First-principles data

Crystal & Space group & Functional & Result & experiment \\
\hline
monoclinic MgPtV2O8 & C2/m & r²SCAN+U & density 5.10 g/cm³; energy above competing phases 10 meV/atom & - \\
tetragonal VMnP & P4/nmm & r²SCAN+rVV10 & density 6.26 g/cm³; energy above competing phases 42 meV/atom; cohesive energy 4.72 eV/atom; states at Fermi level 0.51 per eV per atom & - \\
hexagonal PuGa3 & P63/mmc & r2SCAN meta-GGA & density 9.65 g/cm³; energy above competing phases -11 meV/atom; cohesive energy 3.41 eV/atom; states at Fermi level 0.67 per eV per atom & density = 9.48 g/cm³ (Ni3Sn type, X-ray) \\
trigonal Ti2Ge2F15 & P3 & r²SCAN+U+rVV10 & density 2.57 g/cm³; energy above competing phases 52 meV/atom & - \\
orthorhombic Mg2Zn5AlOF15 & Pmm2 & r2SCAN meta-GGA & density 4.39 g/cm³; energy above competing phases 66 meV/atom; cohesive energy 4.24 eV/atom & - \\
Be5TiN4 & Pmma & r2SCAN meta-GGA & density 3.45 g/cm³; energy above competing phases 86 meV/atom; cohesive energy 5.51 eV/atom & - \\
tetragonal BaNiC2 & P4/nmm & r2SCAN meta-GGA & density 4.35 g/cm³; energy above competing phases 29 meV/atom; cohesive energy 5.61 eV/atom & - \\
triclinic Fe3PdB2 & P-1 & r2SCAN meta-GGA & density 8.13 g/cm³; energy above competing phases 103 meV/atom; cohesive energy 5.22 eV/atom; states at Fermi level 0.50 per eV per atom & - \\
orthorhombic Y12Co5Al & Immm & r2SCAN meta-GGA & density 5.19 g/cm³; energy above competing phases -2 meV/atom; cohesive energy 4.39 eV/atom; states at Fermi level 0.66 per eV per atom & - \\
orthorhombic RuOsSi3 & Pbcn & r2SCAN meta-GGA & density 9.00 g/cm³; energy above competing phases 5 meV/atom; cohesive energy 6.21 eV/atom & - \\
rhombohedral HgZr4N3 & R3m & r2SCAN meta-GGA & density 8.63 g/cm³; energy above competing phases 31 meV/atom; cohesive energy 6.22 eV/atom; states at Fermi level 0.37 per eV per atom & - \\
orthorhombic CsMgAlH6 & Imma & r2SCAN meta-GGA & density 2.77 g/cm³; energy above competing phases -9 meV/atom; cohesive energy 2.52 eV/atom & - \\
tetragonal Ta3S & P4/nmm & r²SCAN+D4 & density 13.71 g/cm³; energy above competing phases 34 meV/atom; states at Fermi level 0.57 per eV per atom & - \\
tetragonal ThTiSi & I4/mmm & r2SCAN meta-GGA & density 7.68 g/cm³; energy above competing phases 39 meV/atom; cohesive energy 5.71 eV/atom; states at Fermi level 0.73 per eV per atom & - \\
Rb3La3Ta4NbReO21 & P1 & r²SCANh & density 6.66 g/cm³ & - \\
monoclinic Ni5Al2O8 & C2/m & r²SCAN+U & density 5.65 g/cm³; energy above competing phases 54 meV/atom & - \\